First-principles data

Pt₇Ru₂ (P-31m); PBEsol+DMFT; largest lasting moment of a d shell in the paramagnet 0.286 μB; largest instantaneous moment of a d shell 1.624 μB; mass enhancement of the quasiparticles 1.097
Ni₃CoTi₄ (Cm); PBEsol+DMFT; largest lasting moment of a d shell in the paramagnet 0.119 μB; largest instantaneous moment of a d shell 1.629 μB; mass enhancement of the quasiparticles 1.221
Ti4IrAl5 (P4/mmm); PBEsol+DMFT; largest lasting moment of a d shell in the paramagnet 0.322 μB; largest instantaneous moment of a d shell 1.664 μB; mass enhancement of the quasiparticles 1.278
Mg₂Co₅Fe (I4/mmm); PBEsol+DMFT; largest lasting moment of a d shell in the paramagnet 2.192 μB; largest instantaneous moment of a d shell 2.528 μB
MnCsSb (P4/nmm); PBEsol+DMFT; largest lasting moment of a d shell in the paramagnet 4.668 μB; largest instantaneous moment of a d shell 4.706 μB
FePt3Ni2 (Cmmm); PBEsol+DMFT; largest lasting moment of a d shell in the paramagnet 2.823 μB; largest instantaneous moment of a d shell 2.990 μB
MoHfTi₂C₄ (C2/m); PBEsol+DMFT; largest lasting moment of a d shell in the paramagnet 0.113 μB; largest instantaneous moment of a d shell 1.728 μB; mass enhancement of the quasiparticles 1.066
Cu₇ScO₁₂ (Im-3); PBEsol+DMFT; largest lasting moment of a d shell in the paramagnet 0.157 μB; largest instantaneous moment of a d shell 0.994 μB; mass enhancement of the quasiparticles 1.357